Calculated properties

r2SCAN+rVV10 predicts that orthorhombic Pb₂InTe₂Br (Cmcm, #63) has a density of 7.31 g/cm³, an energy above competing phases of 53 meV/atom and a cohesive energy of 3.09 eV/atom. DFT-r2SCAN gives rhombohedral FeNi₃Si₄ (R3, #146) a density of 6.55 g/cm³, an energy above competing phases of 37 meV/atom, a cohesive energy of 5.06 eV/atom and a states at Fermi level of 0.29 per eV per atom. DFT-r2SCAN predicts that zincblende LaN has a density of 5.78 g/cm³, an energy above competing phases of 92 meV/atom and a cohesive energy of 5.80 eV/atom. Experimentally, LaN (Fm-3m) has a density of 6.73 g/cm³ and a cohesive energy of 1205 kJ/mol (heats of formation). DFT-r2SCAN gives Ti8GeSi7 (P-1) a density of 4.55 g/cm³, an energy above competing phases of 8 meV/atom, a cohesive energy of 5.40 eV/atom and a states at Fermi level of 0.24 per eV per atom. r2SCAN+rVV10 gives rhombohedral ordered GeTe₀.₅Se₀.₅ (R3m, #160) a density of 5.84 g/cm³, an energy above competing phases of 53 meV/atom and a cohesive energy of 3.43 eV/atom. r2SCAN+rVV10 gives cubic BiRhSe (P2₁3, #198) a density of 10.32 g/cm³, an energy above competing phases of -110 meV/atom and a cohesive energy of 4.19 eV/atom. Experimentally, it has a density of 10.47 g/cm³ (pyrite type, 298 K, ordered, X-ray density). r2SCAN+rVV10 gives rhombohedral La₂Th (R3̄m, #166) (spin-unpolarized) a density of 8.15 g/cm³, a cohesive energy of 4.93 eV/atom and a states at Fermi level of 1.127 per eV per atom. DFT-r2SCAN predicts that L21 Ru₂MnGe has a density of 10.29 g/cm³, an energy above competing phases of -156 meV/atom, a cohesive energy of 5.28 eV/atom and a states at Fermi level of 0.52 per eV per atom. r2SCAN+U predicts that monoclinic NiPtO₃ (P2₁/c, #14) has a density of 9.67 g/cm³ and an energy above competing phases of 22 meV/atom. DFT-r2SCAN gives monoclinic ordered Cs₂Li₂CuGaSe₂.₅S₁.₅ (P2, #3) a density of 4.35 g/cm³, an energy above competing phases of 30 meV/atom and a cohesive energy of 3.39 eV/atom. DFT-r2SCAN gives orthorhombic TaCuAs₂ (Pnma, #62) (spin-unpolarized) a density of 9.71 g/cm³, a cohesive energy of 4.52 eV/atom and a states at Fermi level of 0.371 per eV per atom. DFT-r2SCAN gives tetragonal ordered Hf₀.₅Zr₀.₅CuGe₀.₅Si₀.₅ (I4mm, #107) a density of 8.75 g/cm³, an energy above competing phases of 6 meV/atom, a cohesive energy of 5.37 eV/atom and a states at Fermi level of 0.27 per eV per atom.